* cubic Co₄ScZn [F-43m]: r2SCAN+rVV10 computed bandgap 0.00 eV
* rhombohedral NaRhSe₂ [R-3m]: WC computed bandgap 0.49 eV
* 4H-Ge [P63/mmc], -2.4% uniaxial strain along [11-20], other dimensions held: WC computed bandgap 0.00 eV
* orthorhombic KNa₂P [Pmmn]: RS-DDH computed bandgap 1.08 eV
* CaGe2Si2 [P63/mmc]: LDA computed bandgap 0.00 eV
* Cs2Pb2I2Cl3Br [Amm2], +3.6% shear strain between [100] and [001]: LDA computed bandgap 1.49 eV
* orthorhombic AlInNSb [P222₁]: HSEsol (remark: doubtful: it relaxed to a cell whose proportions differ from the given one's by over 8%) computed bandgap 0.00 eV
* tetragonal CHf₂N₂Ti [I4/mmm]: HSE06 computed bandgap 0.00 eV